Computed values

When AcAgOSe [P4/nmm] (+1% biaxial strain in the (110) plane) is calculated with r2SCAN+D3(BJ), the lowest q = 0 optical phonon frequency ν<sub>opt</sub> (minus sign if imaginary) is 41.86 cm^-1, the mean clamped-ion dielectric constant is 6.356 and the n<sub>avg</sub> (long-wavelength limit, mean over directions) is 2.521.